First-principles data

Crystal, Symmetry, System, Theory, Remark, ²⁷Al isotropic hyperfine coupling constant [MHz], ²⁷Al anisotropic hyperfine constant b (A∥ = a + 2b) [MHz]
corundum (Al2O3), -, "Hf-O pair (Hf_Al–O_i), charge 0, spin 1/2, about C1 symmetry, nucleus: Al with 6 O at 1.84 to 2.00 Å, 1.84 Å from the atom with the most spin", r2SCAN on HSE06 geometries, this charge is never the stable one; the isotropic part lacks core polarization, -13.7, 0.91
AlN, -, "N-N pair (N_i–N_i), charge +1, spin 1/2, about C1 symmetry, nucleus: Al with 4 N at 1.87 to 1.88 Å, 2.66 Å from the atom with the most spin", PBEsol on HSE06 geometries, the isotropic part lacks core polarization, 18.1, 1.99
alpha-quartz SiO2, P3221, "Al on Si's site next to interstitial K, charge +1, spin 1/2, about C1 symmetry, nucleus: Al with 4 O at 1.68 to 1.79 Å, part of the defect, 1.79 Å from the atom with the most spin", PBEsol on HSE06 geometries, "HSE06, which gave the structure, may spread the hole too far; the isotropic part lacks core polarization", -21.9, -0.57
4H-SiC, P63mc, "Al-B pair (Al_Si–B_C), 4H polytype, charge -1, spin 1/2, on the hexagonal site of Si and the quasi-cubic site of C, about Cs symmetry, nucleus: Al with 3 C at 1.96 Å and 1 B at 2.12 Å, part of the defect, 2.12 Å from the atom with the most spin", PBEsol on HSE06 geometries, the isotropic part lacks core polarization, 59.4, 24.9
tetragonal SrTiO3, I4/mcm, "Al on Ti's site next to F on O's site, charge +1, spin 1/2, on the O site with 4 Sr and 2 Ti at a mean 2.49 Å, about C1 symmetry, nucleus: Al with 5 O at 1.87 to 1.88 Å and 1 F at 2.00 Å, part of the defect, 1.87 Å from the atom with the most spin", r2SCAN on HSE06 geometries, some of the distortion may be the host's own; the isotropic part lacks core polarization, -23.4, -0.54